HfZrO4 (space group Pc), Al on Hf's site next to Sc on Hf's site, polar orthorhombic phase, Hf and Zr in alternate (001) planes, charge -1, spin 1/2, about C1 symmetry by DD-PBE0 on HSE06 geometries (remark: this charge is never the stable one) => sum of Al atomic spin populations -0.01 electrons, sum of Hf atomic spin populations 0.00 electrons, sum of O atomic spin populations 1.02 electrons, sum of Sc atomic spin populations 0.00 electrons, sum of Zr atomic spin populations -0.01 electrons
sinoite (Si$_{2}$N$_{2}$O), silicon-site aluminum neighboring silicon-site aluminum, charge 0, spin 1, about C1 symmetry by r2SCAN on HSE06 geometries => sum of Al atomic spin populations -0.01 electrons, sum of N atomic spin populations 1.86 electrons, sum of O atomic spin populations 0.17 electrons, sum of Si atomic spin populations -0.01 electrons